Formula	Case	Method	Remark	Oxygen-17 quadrupolar coupling C_Q [MHz]
a-InGaZnO4 at a low density of 4.75 g/cm³	O atom (bonded to 1 In and 2 Zn at 1.80 to 2.12 Å), melt-quench model no. 7, without defects	r2SCAN with semicore states	such values missed their lab check; a learned potential made the glass; the sign means little, as η is near 1	5.01